Computed values

At the r²SCAN shifted to the HSE06 gap level, NaBe2AsH2 in P21/m shows an index of refraction at 589 nm along a principal axis tilted 19° from a of 2.21, a refractive index for 589 nm light polarised parallel to the b-axis of 2.36 and an index of refraction at 589 nm for light polarized 43° from the c-axis of 2.41. At the r²SCAN shifted to the HSE06 gap level, LaAlIrO6 in P-31c shows a refractive index for 589 nm light polarised normal to the c axis of 3.14 and a refractive index for 589 nm light polarised parallel to the c-axis of 2.77. At the r²SCAN+rVV10 shifted to the HSE06 gap level, K2HgBrCl3 in R-3m shows a refractive index for 589 nm light polarised normal to the c axis of 1.71 and a refractive index for 589 nm light polarised parallel to the c-axis of 1.75. At the r²SCAN+rVV10 shifted to the HSE06 gap level, ordered Rb0.5Li0.5YSe2 in Cmcm shows an index of refraction for a-polarized light (589 nm) of 2.55, a refractive index for 589 nm light polarised parallel to the b-axis of 2.48 and a refractive index for 589 nm light polarised parallel to the c-axis of 2.51. At the r²SCAN shifted to the HSE06 gap level, ThTi2O6 in C2/m shows an index of refraction at 589 nm for light polarized 11° from the c-axis of 2.18, a refractive index for 589 nm light polarised parallel to the b-axis of 2.20 and an index of refraction at 589 nm along a principal axis tilted 40° from a of 2.22. At the r²SCAN shifted to the HSE06 gap level, Rb3Gd(BO3)2 in P-3m1 shows a refractive index for 589 nm light polarised normal to the c axis of 1.69 and a refractive index for 589 nm light polarised parallel to the c-axis of 1.65. At the r²SCAN shifted to the HSE06 gap level, RbMgScF6 in Imma shows an index of refraction for a-polarized light (589 nm) of 1.42, a refractive index for 589 nm light polarised parallel to the b-axis of 1.40 and a refractive index for 589 nm light polarised parallel to the c-axis of 1.41. At the r²SCAN+rVV10 shifted to the HSE06 gap level, AlPSe2S2 in P1 shows an index of refraction at 589 nm for light polarized 30° from the c-axis of 2.45, an index of refraction at 589 nm along a principal axis tilted 47° from a of 2.53 and an index of refraction at 589 nm along a principal axis tilted 43° from a of 2.55.